Simulation summary

## zinc blende indium antimonide (space group F-43m, #216), Na replacing In
r²SCAN+rVV10 results
remark: this charge state isn't settled
nearest-neighbor Na-Sb distance (charge state 0): 2.92 Å
Na off-site displacement, q = 0: 1.33 Å
nearest-neighbor Na-Sb distance (charge state -2): 3.02 Å
Na off-site displacement, q = -2: 2.48 Å

## gallium antimonide-I, Na replacing Ga
HSE06 hybrid DFT results
remark: this charge state isn't settled
nearest-neighbor Na-Sb distance (charge state 0): 2.91 Å
Na off-site displacement, q = 0: 1.24 Å
nearest-neighbor Na-Ga distance (charge state -2): 2.88 Å
Na off-site displacement, q = -2: 2.32 Å